First-principles data

HSE run on beta-Ga2O3 (space group C2/m, No. 12), oxygen divacancy (VO–VO), first O site 3-coordinate by Ga, mean 1.91 Å, second O site 3-coordinate by Ga, mean 1.87 Å, spin-only moments 1 μB (charge +1) and 0 μB (charge 0), charge 0 in a higher-lying local minimum (remark: one charge is never the lowest (negative U); the host also self-traps holes; from an extrapolated curve; such barriers missed their lab check, and real ones can be far lower) finished: classical capture barrier from the configuration-coordinate curves (hole capture at charge 0) = 1.57 eV
HISS run on InGaZnO4 (space group P2/m, No. 10), osmium on the gallium site (OsGa), no cation disorder, net spin moment per supercell 2 μB in charge state +1 and 3 μB in charge state 0 (remark: a lower electronic state was found; such barriers missed their lab check, and real ones can be far lower) finished: classical capture barrier from the configuration-coordinate curves (electron capture at charge +1) = 0.06 eV, Marcus capture barrier (electron capture at charge +1) = 0.05 eV, classical capture barrier from the configuration-coordinate curves (hole capture at charge 0) = 0.85 eV, Marcus capture barrier (hole capture at charge 0) = 0.64 eV
r²SCAN run on β-Si3N4 (space group P6_3/m, No. 176), platinum on the silicon site (PtSi), M_tot = 0 μ_B at q = 0, M_tot = 1 μ_B at q = -1 (remark: a lower electronic state was found; such barriers missed their lab check, and real ones can be far lower) finished: classical capture barrier from the configuration-coordinate curves (hole capture at charge -1) = 0.46 eV, Marcus capture barrier (hole capture at charge -1) = 0.24 eV
HSE run on corundum (Al2O3), ruthenium interstitial (Ru_i), M_tot = 1 μ_B at q = +3, M_tot = 0 μ_B at q = +2, metastable state at q = +2 (remark: from an extrapolated curve; such barriers missed their lab check, and real ones can be far lower) finished: classical capture barrier from the configuration-coordinate curves (hole capture at charge +2) = 0.39 eV
r²SCAN run on bixbyite In2O3 (space group Ia-3, No. 206), vacancy–hydrogen complex (V_O–H_i), M_tot = 0 μ_B at q = +3, M_tot = 1 μ_B at q = +2 (remark: one charge is never the lowest (negative U); the pair isn't bound at some charges; the host also self-traps holes; such barriers missed their lab check, and real ones can be far lower) finished: classical capture barrier from the configuration-coordinate curves (hole capture at charge +2) = 0.30 eV
r²SCAN run on monoclinic HfO2, copper interstitial (Cu_i), M_tot = 0 μ_B at q = +3, M_tot = 1 μ_B at q = +2 (remark: the host also self-traps holes; such barriers missed their lab check, and real ones can be far lower) finished: classical capture barrier from the configuration-coordinate curves (hole capture at charge +2) = 0.09 eV, Marcus capture barrier (hole capture at charge +2) = 0.10 eV
r²SCAN run on alpha-quartz SiO2 (space group P3_221, No. 154), oxygen vacancy (VO), M_tot = 1 μ_B at q = +1, M_tot = 0 μ_B at q = 0, metastable state at q = 0 (remark: one charge is never the lowest (negative U); from an extrapolated curve; such barriers missed their lab check, and real ones can be far lower) finished: classical capture barrier from the configuration-coordinate curves (electron capture at charge +1) = 0.26 eV
r²SCAN run on diamond cubic Si (space group Fd-3m), interstitial Rh, net spin 1 μB at charge 0 and 0 μB at charge -1 (remark: from an extrapolated curve; such barriers missed their lab check, and real ones can be far lower) finished: classical capture barrier from the configuration-coordinate curves (hole capture at charge -1) = 0.16 eV